The C-vacancy pair (C<sub>N</sub>–V<sub>N</sub>) in cubic BN (charge state 0) was studied in r2SCAN, where its net Bader charge of one boron atom located 1.0 Å from the centre of the defect equals 1.93 e, its mean Bader charge on 2 B atoms at 2.0 Å from the defect centre equals 2.10 e, its mean Bader charge on 2 B atoms at 2.1 Å from the defect centre equals 1.86 e, its mean Bader charge on 2 N atoms at 2.2 Å from the defect centre equals -2.21 e, its net Bader charge of one boron atom located 2.7 Å from the center of the defect, for the lower-valued of 2 kinds of site there equals 1.74 e and its Bader charge of one B atom 2.7 Å from the defect center (higher value of the 2 types at that distance) equals 2.09 e.

Within r2SCAN, B in an interstitial position in TaN (P-6m2) (most stable site, B takes a site of N and pushes that atom out, B next to 1 N, host N displaced off the lattice sites) is found to have a q<sub>Bader</sub>(B) of -0.49 e and a V<sub>Bader</sub>(B) of 8.4 Å3.